Computed values

FeCoB2 (space group Pmn21); GGA-PBE; mean atomic volume: 7.9 Å³ per atom
NiSeTe (space group P3m1); GGA-PBEsol; mean atomic volume: 19.3 Å³ per atom
In3N4Sc (space group Pm-3m); LAK; mean atomic volume: 12.7 Å³ per atom
CGeNbSi (space group P3m1); GGA-PBEsol; mean atomic volume: 16.1 Å³ per atom
AlAs2Ga2P (space group I-4m2); PET-OMat-S (machine-learned potential); mean atomic volume: 22.7 Å³ per atom
Heusler Co2MnGa (space group Fm-3m); GGA-PBEsol; mean atomic volume: 11.2 Å³ per atom
LaZn2Pt3 (space group Cmmm); GGA-PBEsol; mean atomic volume: 17.7 Å³ per atom
In3PAsSb (space group P1); MACE-MPA-0 (machine-learned potential); mean atomic volume: 30.4 Å³ per atom